First-principles data

formula & space group & system & method & result \\
\hline
TaMoS4 & Pc & - & rVV10 & formation energy per atom -1.06 eV/atom \\
MgPdAu$_{6}$(110) surface & Fmmm & 7.0 Å thick & DFT (r2SCAN) & D(E) averaged from about 0.2 eV below to about 0.2 eV above E$_{F}$ 0.363 states/eV per atom \\
ZrCuAl(10-10) surface & P-62m & 22.7 Å thick & DFT (r2SCAN) & D(E) averaged from about 0.2 eV below to about 0.2 eV above E$_{F}$ 0.581 states/eV per atom \\
double perovskite Sr$_{2}$AlNbO$_{6}$ & - & Na at the Nb position, 1-in-4 replacement & DFT (r2SCAN) & lattice constant a 7.843 angstrom; mean dopant-site bond length (CN = 6) 2.132 angstrom; per-atom volume change ΔV/V$_{0}$ 2.163 % \\